Computed values

* SnAgCuBaS₃Se (space group P1): SOGGA hole mass (harmonic mean over directions) 0.788 m_e
* Cd₃Be₃Se₂Te₄ (space group P3m1): MN12-L hole mass (harmonic mean over directions) 0.294 m_e
* Ag2BiGaS4 (space group I-4): DFT (LDA) hole mass (harmonic mean over directions) 0.681 m_e
* LiNa₂P (space group P6₃/mmc): DFT-r2SCAN hole mass (harmonic mean over directions) 0.753 m_e
* AlTlSSe (space group Pm): r²SCAN+rVV10 hole mass (harmonic mean over directions) 0.305 m_e
* Ba₄SbBr₅ (space group Immm): EV93 hole mass (harmonic mean over directions) 0.800 m_e
* Zn₂BeS₃ (space group Imm2): WC hole mass (harmonic mean over directions) 0.445 m_e
* LiMgTeI (space group R3m): DFT (LDA) hole mass (harmonic mean over directions) 0.477 m_e, shear modulus (Hill average) 7.81 GPa, Young's modulus (Hill average) 21.41 GPa, elastic constant C11 43.81 GPa, elastic constant C12 24.47 GPa
* BaAsH (space group P2₁/m): PBEsol+SOC (remark: doubtful: the gap is so narrow that the bands may be inverted) hole mass (harmonic mean over directions) 0.243 m_e
* SrMgF4 (space group I41/a): vdW-DF2 (remark: doubtful) hole mass (harmonic mean over directions) 3.916 m_e
* NbCsNa₂O₄ (space group I4̄2m): r²SCAN+D3(BJ) (remark: doubtful) hole mass (harmonic mean over directions) 2.366 m_e
* Al₂SSe₂ (space group I4₁md): DFT-r2SCAN hole mass (harmonic mean over directions) 0.556 m_e
* AlNbO4 (space group I-4m2), started as I-4m2: SCAN+rVV10 hole mass (harmonic mean over directions) 2.780 m_e
* NiSe₆Br₂ (space group P1̄): r²SCAN+rVV10 hole mass (harmonic mean over directions) 1.375 m_e
* Cs2Li2PtO4 (space group C2/m): r²SCAN+D3(BJ)-ATM (remark: doubtful) hole mass (harmonic mean over directions) 2.645 m_e
* CuLiAuPSe₄ (space group I4̄): mTASK (remark: doubtful) hole mass (harmonic mean over directions) 0.661 m_e
* Pt₃Ti₃GeSi₂ (space group Imm2): optB88-vdW hole mass (harmonic mean over directions) 0.729 m_e
* ordered SrCaCdAsSb₀.₅P₀.₅ (space group Cm): DFT-r2SCAN hole mass (harmonic mean over directions) 0.281 m_e, highest zone-centre vibration of the computed cell 241.9 cm⁻¹, energy of mixing from SrCaCdAsSb and SrCaCdAsP in the Cmc21 structure 14.43 meV/atom
* Zn2SbBr (space group P-4m2): DFT-r2SCAN hole mass (harmonic mean over directions) 0.342 m_e
* TlCaO₆Cl (space group P312): DFT (LDA) (remark: doubtful) hole mass (harmonic mean over directions) 4.514 m_e
* Mg₂HgBeS₄ (space group R3m): DFT-PBEsol hole mass (harmonic mean over directions) 0.481 m_e, shear modulus (Hill average) 18.02 GPa, Young's modulus (Hill average) 49.34 GPa, elastic constant C11 83.94 GPa, elastic constant C12 44.91 GPa
* Sb₂S₂Se (space group R3̄m): r²SCAN+D3(BJ) (remark: doubtful) hole mass (harmonic mean over directions) 0.806 m_e
* ordered WS₀.₅Te₀.₅Se (space group Cm): DFT (LDA) hole mass (harmonic mean over directions) 0.980 m_e
* CdLiCl₃ (space group Pm3̄m): WC hole mass (harmonic mean over directions) 0.539 m_e